Simulation summary

r2SCAN gives tetragonal WCaO4 a frequency of the highest polar LO mode of 903 cm-1.

r2SCAN+U+rVV10 and HSE06 predicts that Mn5CrO12 (C2/m) has a frequency of the highest polar LO mode of 731 cm-1.

r2SCAN+U and HSE06 predicts that Sr6NiRu2O12 (C2/m) has a frequency of the highest polar LO mode of 790 cm-1.

r2SCAN predicts that AuCa2As (Fm-3m, no. 225) has a frequency of the highest polar LO mode of 191 cm-1.